DFT results

When CoSi (P6₃/mmc, hexagonal) (input structure: wurtzite (B4)) is calculated with DFT (r2SCAN), the atomic volume is 14.5 Å3/atom.